First-principles data

Formula, Symmetry, System, Method, Remark, Result
short-circuited Re(0001)/Pca2_1-Hf₀.₅Zr₀.₅O₂(001)/Re(0001) heterostructure, -, "8-cation-layer ordered-alloy film, hcp Re coherently strained to it, single domain, atomically abrupt interfaces, cubic fluorite as the polarization reference", PBEsol with a finer k-mesh on r²SCAN+rVV10 geometries, the same calculation in HSE06 missed its lab check; the electrode is strained by up to 5.5%, n-type Schottky barrier with polarisation pointing away from the interface 1.42 eV; E_C − E_F at the interface that the polarisation points towards 1.96 eV; hole barrier height for polarization directed away from the interface 2.64 eV; Φ_p (P pointing toward the interface) 2.11 eV
4H-SiC, P63mc, "As on Si's site next to F on C's site, in its lowest form at each charge", r²SCAN, not checked against measurements, "relaxation volume for q = +2, E_F at the VBM 7.7 Å3; relaxation volume ΔV_rel of the +2 charge state, Fermi energy at the conduction band edge 8.5 Å3; sensitivity of the defect formation energy to biaxial tensile strain in the (001) plane, charge state +2, electron chemical potential at the VBM -313 meV/%; strain derivative of the defect formation energy for uniaxial stress along [100] (tensile strain positive), charge state +2, E_F at the VBM, minimum over defect orientations -166 meV/%; max. dE_f/dε over orientations (uniaxial stress ∥ [100], tensile ε > 0, q = +2, E_F = E_VBM) -43 meV/%"
amorphous InGaZnO4 of low density (5.53 g/cm³), -, "O atom (bonded to 4 In; 3.79 Å from the defect) at interstitial H (charge +1; as a hydroxyl; nearest metals In at 2.6 Å, Zn at 2.7 Å, In at 2.8 Å, Ga at 3.0 Å and In at 3.1 Å)", r²SCAN, such values missed their lab check; a learned potential made the glass, ¹⁷O quadrupole coupling C_Q (eQV_zz/h) 1.61 MHz; electric field gradient asymmetry parameter 0.73
"methylated amorphous SiO2 (a model of SiOCH), with 2.8 Si-CH3 and 1.4 OH per nm²", -, "reaction O-H* + RuO4 → O-RuO3(OH)*, 1.45 nm² cell", ωB97M-V//r²SCAN+rVV10, r2SCAN+rVV10 missed its lab check on barriers; one patch of a glass that a learned potential made; the slab may have a lower form, transition-state energy relative to the separated reactants 0.99 eV
amorphous indium-zinc oxide (1:1 In:Zn), -, "O atom (bonded to 3 In and 1 Zn; 3.40 Å from the defect) at an O vacancy holding two H (charge +2; as one H on metal and a hydroxyl; the missing O was bonded to 4 In; nearest metals In at 1.9 Å, In at 2.2 Å, In at 2.3 Å, In at 2.3 Å and Zn at 3.5 Å)", HSE06 on r²SCAN geometries, such values missed their lab check; a learned potential made the glass, ¹⁷O quadrupole coupling C_Q (eQV_zz/h) -3.77 MHz
"cluster of 3 Co atoms on Si(100)-(2×1) whose dimers each bear one NH₂ group and one H atom, with the NH₂ groups confined to one side of the row", -, "putative ground state, reactive adsorption included", r²SCAN+rVV10, "this method missed its lab check; an atom lies within the surface; may include a change of the surface itself; it reacts with the surface, and a lower structure may well be missing", cluster binding energy per atom vs. separated adatoms on the surface (positive = bound) 0.07 eV
beta-Ga₂O₃, -, "point defect Be_{Ga}, Wyckoff position 4i, 4-fold coordinated by O at 1.85 Å on average, Δμ_i = 0 for all elements (elemental references)", rev-vdW-DF2 with HSE06 band edges, not checked against measurements, formation energy for E_F in the middle of the band gap -0.20 eV; most stable charge state with the Fermi level at midgap -1 e
bare tungsten(110), -, "hexamethyldisilazane adsorbed, slab cell with a surface area of 1.13 nm²", rev-vdW-DF2//r²SCAN+rVV10, this method missed its lab check on desorption, molecular ΔE_ads (negative for binding) -0.74 eV
CH₃NH₂* on Cu(111), -, -, r²SCAN+rVV10//rev-vdW-DF2, the same calculation in rev-vdW-DF2 missed its lab check on binding energies, adsorption free energy in the harmonic approximation at 200 °C and 10 Pa 0.22 eV; adsorption free energy in the harmonic approximation at 300 °C and 10 Pa 0.46 eV; adsorption free energy in the harmonic approximation at 400 °C and 10 Pa 0.69 eV
gaseous c-C5H10, -, name: cyclopentane, binary-encounter-Bethe (BEB) theory on Hartree-Fock orbitals with an ωB97M-V threshold, -, maximum total electron ionization cross section σ_max 12.9 Å²
a-In–Ga–Zn–O with cation ratio In:Ga:Zn = 1:3:6, -, "O atom (bonded to 1 Ga and 3 Zn; 2.61 Å from the defect) at interstitial H (charge -1; as H on metal; nearest metals Zn at 1.6 Å, Zn at 1.7 Å, Ga at 2.3 Å, Zn at 2.8 Å and In at 3.1 Å)", HSE06 on r²SCAN geometries, such values missed their lab check; a learned potential made the glass; usually not the lowest form at this charge, ¹⁷O quadrupole coupling C_Q (eQV_zz/h) 2.99 MHz
gas-phase formation of Ta(CH₃)₂Cl₃ and SiH₂ClCH₃ from Ta(CH₃)₃Cl₂ and SiH₂Cl₂ via ligand exchange, -, -, ωB97M-V//ωB97X-D3(BJ), not checked against measurements, "enthalpy of reaction at 298 K -65.9 kJ/mol; reaction Gibbs free energy (T = 100 °C, p = 1 bar) -68.0 kJ/mol; reaction Gibbs free energy (T = 200 °C, p = 1 bar) -68.9 kJ/mol; reaction Gibbs free energy (T = 300 °C, p = 1 bar) -69.9 kJ/mol; reaction Gibbs free energy (T = 400 °C, p = 1 bar) -71.0 kJ/mol"
gas-phase dissociative ionization e⁻ + SiH3CH2SiH2Me → SiH2Me⁺ + CH2SiH3 + 2 e⁻, -, "parent molecule: 1,3-disilabutane", r²SCAN-D4//ωB97X-D3(BJ), not checked against measurements, thermochemical reaction threshold ΔE(0 K) 10.99 eV
ion-pair production in the gas phase (e + MgF(OH) → MgF⁺ + OH⁻ + e), -, -, B2GP-PLYP-D3(BJ)//ωB97X-D3(BJ), not checked against measurements, thermochemical reaction threshold ΔE(0 K) 10.75 eV
c-BN, -, "point defect Al_{B}, neutral charge state", PBEsol (partly with r²SCAN force constants) + T-matrix and Boltzmann transport, the same calculation in r2SCAN missed its lab check, defect concentration for a 10% reduction in lattice thermal conductivity at 300 K 5.7e+18 cm^-3; defect concentration for a 50% reduction in lattice thermal conductivity at 300 K 1.2e+20 cm^-3
a-HfO₂ with an OH site density of 6.7 sites/nm², -, "bis(ethylcyclopentadienyl)ruthenium adsorbed on a full inhibitor layer of (dimethylamino)trimethylsilane (bound by SiMe3(NMe2) + H* → SiC3H9* + C2H7N; 2.5 per nm²), slab cell with a surface area of 1.19 nm²", rev-vdW-DF2//r²SCAN+rVV10, not checked against measurements; one patch of a glass that a learned potential made, molecular ΔE_ads (negative for binding) -0.78 eV
"vacancy-compensated Y-doped Pca2₁ HfO₂, Y on 6.25% of cation sites and vacancies on 1.56% of O sites", -, "(001) film, +2% biaxial strain, one Hf₃₀Y₂O₆₃ SQS", r²SCAN, not checked against measurements, "mean strain-clamped static permittivity, electronic plus ionic 24.5; film k value (static, out-of-plane, fixed strain) 25.5; mean high-frequency relative permittivity 4.62; clamped static relative permittivity along a (long axis) 20.4; low-frequency dielectric constant along [010], clamped cell 27.6; clamped static relative permittivity along the polar axis c 25.5"
aqueous W-O scission with H₂PO₄⁻ as the etching species (WO₂(OH)-OWO₂OH cluster for WO₃), -, "pathway with the entering group first bound to the metal, at 1 M etchant with 3 more explicit waters", ωB97M-V/C-PCM//B3LYP-D4, "this method missed its lab check; in ωB97M-V/SMD it lies below a neighboring minimum, so is no barrier from that side; includes the metal's uptake of water; the metal may hold too few waters; forms with a further bridge, which can be much lower, were left out", Gibbs free energy of the first transition state (W-O bond formation and H transfer) relative to the separated reactants at 25 °C -56.2 kJ/mol
aqueous cleavage of the In-O bond of In(OH)2(H2O)-OSi(OH)3 (a cluster model of a silicate of In) by acid hydrolysis with H3O⁺, -, hydrolysis in 1 M etchant with 3 extra explicit solvent waters, ωB97M-V/SMD//B3LYP-D4, "this method missed its lab check; the metal has fewer neighbors than in many solids, so may react far more easily than its film; the metal may hold too few waters; ωB97M-V's barriers on metals are below measured ones; forms with a further bridge, which can be much lower, were left out", Δ‡G at 25 °C (greatest increase from the reactants or any preceding local minimum) 42.2 kJ/mol; base-10 logarithm of the per-bond Eyring rate in s⁻¹ at 25 °C and an etchant concentration of 1 mol L⁻¹ 5.4
amorphous In2O3, -, "In atom (neighbours O at 2.12, 2.16, 2.17, 2.20 and 2.33 Å; H at 1.90 Å; nearest metal In at 3.21 Å; 1.9 Å from the defect) at an O vacancy holding two H (charge 0; as two H on metals; the missing O was bonded to 4 In; nearest metals In at 2.0 Å, In at 2.2 Å, In at 2.3 Å, In at 2.6 Å and In at 3.7 Å)", LAK on r²SCAN geometries, "such values missed their lab check, which had only other elements; a learned potential made the glass", indium-115 quadrupolar coupling C_Q 137 MHz; electric field gradient asymmetry parameter 0.03
single antimony atom on free-standing graphene with a V6 hexavacancy (one ring), -, -, HSE06+rVV10 on r²SCAN+rVV10 geometries, not checked against measurements; the saddle is unconfirmed; leaving the opening costs more; this method shows no barrier at that structure, out-of-plane migration barrier through the layer from the landing site -0.01 eV
amorphous Al2O3 with 7.2 OH per nm², -, "C atom (bonded to 3 H and N) of intact adsorbed HNEtMe, coverage 0.90 per nm²", PBEsol ΔSCF on r²SCAN+rVV10 geometries, "not checked against measurements; one small patch, and a learned potential made the glass; the surface is metastable, as it has a lower form", core-level C 1s binding-energy shift (relative to C bonded to 3 H and N in gaseous HNEtMe) -0.05 eV
β-Si₃N₄, -, "Hf_{Si}–C_{Si} center, q = 0, point group C1, approximately Cs", RPBE at r²SCAN's lattice, -, length of the shortest C–N bond at the defect center 1.353 Å
HfO₂/SiO₂/Si(110), -, "Si dangling bond (backed by three Si, a centre of the Pb family) near the interface, 0.7 Å into the Si from interface 1, the upper (110) face of Si against SiO2, total charge 0, reaction: Si• + H2 → Si-H + H", HSE06, one path at one site in one model; an end point may not be fully relaxed; this method missed its lab check, "energy of the initial state with respect to the neutral dangling bond plus free H₂ 0.23 eV; TS energy referenced to the separated reactants, neutral dangling bond and gas-phase H₂ 1.24 eV; E_FS − E(DB⁰) − E(H₂, gas) 1.18 eV; energy of the separated products relative to the separated reactants 1.12 eV"